First-principles data

- AgCd3Nb3Ta3 in Amm2: PET-MAD-S 1.6 (machine-learned potential) formation enthalpy 0.1 eV per atom